Q: What does B2GP-PLYP-D3(BJ)//ωB97X-D3(BJ) give for the gas-phase dissociative ionization e⁻ + LaCl2(OSiMe3) → LaCl2⁺ + OSiMe3 + 2 e⁻ (remark: not checked against measurements)?
A: The thermochemical threshold at 0 K is 11.74 eV.